Simulation summary

compound; space group; case; method; remark; result
BaMg2AgIn; I4mm; neutral Mg vacancy, 45-atom cell; DFT-LDA; -; density of states within about 0.4 eV of the Fermi energy 0.686 states/eV per atom
tetragonal sodium zinc arsenate; I-4; (100) slab, 5.1 Å thick layer; DFT (r2SCAN); -; "average nearest-neighbor distance ⟨d_NN⟩ 1.835 Å; slab thickness between the outermost nuclei 3.336 Å; shortest nearest-neighbor distance 1.696 Å"
V3Al; Pm-3n; -; DFT (r2SCAN); -; "density of states within about 0.4 eV of the Fermi energy 1.196 states/eV per atom; degree of spin polarisation around E_F -14.32 %; highest spin moment of any atom 0.470 Bohr magnetons"
orthorhombic MgCoAs; Pnma; (010) slab, 9.8 Å thick layer; hybrid DFT (HSE06); doubtful: it includes the strain energy of another functional's geometry; γ_surf 1.19 J/m2
Mg3Y3AgZn2; P-62m; (10-10) surface, 19.4 Å film; OFR2; doubtful: it includes the strain energy of another functional's geometry; γ_surf 1.31 J/m2
CsCl-type LaAg; -; (110) slab, 8.0 Å thick layer; WC; doubtful: it includes the strain energy of another functional's geometry; γ_surf 0.87 J/m2
trigonal In2PAs; P3m1; neutral Vac(In), 36-atom cell, μ_i = μ_i(pure element); TM; doubtful: it includes the strain energy of another functional's geometry; formation energy 1.64 eV
LiZnCl3; -; neutral Vac(Li) in a sheet, 40-atom cell, μ_i = μ_i(pure element); SevenNet-0 (machine-learned potential); -; formation energy 3.56 eV